First-principles data

| Compound | Symmetry | Method | Result |
|---|---|---|---|
| hexavanadium tridecaoxide | Cm | r²SCAN+U | magnetization 0.21 T; spin polarisation at the Fermi level 100 % |
| SrFeTeO6 | P-31c | r²SCAN+U | magnetization 0.38 T |